{"formula": "In4C3", "sg": "R-3m", "xc": "PBEsol", "volume [Å³ per atom]": 16.7}
{"formula": "monoclinic benzene (C6H6)", "case": "-3% equibiaxial strain in (001)", "xc": "HSE06+D3", "computed band gap [eV]": 5.37}
{"formula": "Li2BaGeSTeSe2", "sg": "Cm", "xc": "MACE-MPA-0 (machine-learned potential)", "shear modulus (Hill average) [GPa]": 14.55, "Young's modulus (Hill average) [GPa]": 37.24, "Poisson's ratio (Hill average)": 0.279, "longitudinal speed of sound in a polycrystal [km/s]": 3.392, "transverse speed of sound in a polycrystal [km/s]": 1.877, "elastic Debye temperature [K]": 207.0}
{"formula": "CO2 (carbon dioxide)", "sg": "Pnma", "xc": "mBJ", "computed band gap [eV]": 9.68}
{"formula": "HfZr2GeO8", "sg": "Cmmm", "xc": "MS2", "remark": "doubtful: it includes the strain energy of another functional's geometry", "formation energy [eV per atom]": -3.11}
{"formula": "ZnMnGe", "sg": "P4/nmm", "xc": "r2SCAN", "remark": "not the ground state; doubtful", "volume [Å³ per atom]": 15.7}
{"formula": "Ce4Pt3GeIn2", "sg": "Amm2", "xc": "r2SCAN", "formation energy [eV per atom]": -1.00}
{"formula": "Ag2CdSnSe3Te", "sg": "Cm", "xc": "PBEsol", "mean distance from the Cd site to its 4 nearest neighbours [Å]": 2.708}
{"formula": "Mg3HgZnS5", "sg": "R3m", "xc": "SevenNet-0 (machine-learned potential)", "bulk modulus [GPa]": 54}
{"formula": "RhPdIn2", "sg": "Fm-3m", "xc": "HSE06", "density of states within about 0.2 eV of the Fermi level [states/eV per atom]": 0.399, "mean Fermi velocity [10⁵ m/s]": 8.744, "shear modulus (Hill average) [GPa]": 26.12, "Young's modulus (Hill average) [GPa]": 74.05, "energy relative to the P4/mmm (form 1) structure [meV/atom]": 11.39, "Poisson's ratio (Hill average)": 0.418}
{"formula": "MnAu", "sg": "P4/mmm", "case": "using the MnPd cell parameters", "xc": "HSE06", "computed band gap [eV]": 0.00, "experiment": "unstrained MnAu (phase not stated): band gap 0 eV (metallic, no gap)"}
{"formula": "Mg2Sn4CN", "sg": "P-3m1", "xc": "r2SCAN-L", "computed band gap [eV]": 0.00}
{"formula": "Y2CoNi4Si3", "sg": "P-4m2", "case": "uniaxial strain ∥ [100]: +2%", "xc": "AM05", "density of states within about 0.2 eV of the Fermi level [states/eV per atom]": 0.841, "spin polarisation near the Fermi level [%]": -20.46, "largest spin moment on one atom [μB]": 1.440}
{"formula": "Hf2Sn3S2Se8", "sg": "P3m1", "xc": "rev-vdW-DF2", "formation energy [eV per atom]": -0.79}
{"formula": "PbC2O4 (lead oxalate)", "sg": "C2/c", "case": "-0.8% equibiaxial strain in (010)", "xc": "r2SCAN+rVV10", "energy relative to the unstrained cell [meV/atom]": 0.516, "mean in-plane stress, positive in tension [GPa]": -0.579}
{"formula": "Mn2Co3Sn", "sg": "P-3m1", "xc": "rMS-RPBEl", "remark": "doubtful: it includes the strain energy of another functional's geometry", "formation energy [eV per atom]": -0.20}
{"formula": "Co2NiGa", "sg": "P4/mmm", "xc": "r2SCAN", "lowest optical phonon at the zone centre (negative if imaginary) [cm⁻¹]": 157.4}
{"formula": "Rh5Co", "sg": "Cmmm", "xc": "PBEsol", "density [g/cm³]": 12.17, "mean distance to the nearest neighbour [Å]": 2.620, "lattice constant a [Å]": 3.742, "lattice constant b [Å]": 11.19, "lattice constant c [Å]": 3.736, "mean distance from the Rh site to its 12 nearest neighbours [Å]": 2.645}
{"formula": "Mn3NiSi4", "sg": "R3", "xc": "SevenNet-0 (machine-learned potential)", "volume [Å³ per atom]": 11.4}
{"formula": "VCoSi", "sg": "R-3m", "xc": "optB86b-vdW", "remark": "doubtful: it includes the strain energy of another functional's geometry", "formation energy [eV per atom]": -0.20}
{"formula": "MoSi3C4", "sg": "Fmm2", "case": "Aem2 configuration", "xc": "MACE-MPA-0 (machine-learned potential)", "formation energy [eV per atom]": 0.14}
{"formula": "BaPbAl4Se4Te4", "sg": "C222", "xc": "evGW0@r2SCAN", "computed smallest direct gap [eV]": 2.835, "median energy of the optical transitions [eV]": 5.497}
{"formula": "SrI2", "sg": "R-3m", "xc": "LDA (VWN)", "computed smallest direct gap [eV]": 3.650}
{"formula": "TaMoFe4", "sg": "P-3m1", "case": "+2.4% biaxial strain in the (0001) plane, other dimensions held", "xc": "r2SCAN", "density of states within about 0.4 eV of the Fermi level [states/eV per atom]": 0.903, "spin polarisation near the Fermi level [%]": 3.37, "largest spin moment on one atom [μB]": 2.560}
{"formula": "Ni5Ag3", "sg": "Cmmm", "case": "using the Ni5Cu3 cell parameters", "xc": "HSE06", "remark": "doubtful: it relaxed to a cell whose proportions differ from the given one's by over 8%", "computed band gap [eV]": 0.00}
{"formula": "KAgO2", "sg": "C2/m", "xc": "SevenNet-l3i5 (machine-learned potential)", "remark": "without LO-TO splitting", "highest zone-center phonon [cm⁻¹]": 531}
{"formula": "Pt5Zn3", "sg": "Cmmm", "case": "uniaxial strain ∥ [001]: -2%", "xc": "PBEsol", "density of states within about 0.2 eV of the Fermi level [states/eV per atom]": 0.559, "energy relative to the unstrained cell [meV/atom]": 2.480, "uniaxial stress, positive in tension [GPa]": -2.612}
{"formula": "Ga2Al4P3As3", "sg": "Pm", "case": "-1% equibiaxial strain in (001)", "xc": "MACE-MPA-0+D3(BJ) (machine-learned potential)", "energy relative to the unstrained cell [meV/atom]": 2.425, "mean in-plane stress, positive in tension [GPa]": -1.831}
{"formula": "Mg3Hg4STe6", "sg": "R3m", "xc": "r2SCAN", "volume [Å³ per atom]": 33.1}
{"formula": "C6H6N2O2Te", "sg": "P-1", "xc": "rVV10", "volume [Å³ per atom]": 11.5}
{"formula": "TlZnI3", "sg": "C2/m", "xc": "LDA", "formation energy [eV per atom]": -0.84}
{"formula": "Cd3Hg5S4Se4", "sg": "P3m1", "xc": "MACE-MPA-0 (machine-learned potential)", "elastic constant C44 [GPa]": 11.24, "Poisson's ratio (Hill average)": 0.357, "longitudinal speed of sound in a polycrystal [km/s]": 3.070, "transverse speed of sound in a polycrystal [km/s]": 1.446, "elastic Debye temperature [K]": 158.2}